First-principles data

Crystal & Symmetry & Method & Remark & Energy of mixing from Hf2ZrS2Se4 and Hf2ZrS2Te4 in the C2/m structure [meV/atom] \\
\hline
Hf2ZrS2Te3Se & Cm & LDA & doubtful: it includes the strain energy of another functional's geometry & -1.198 \\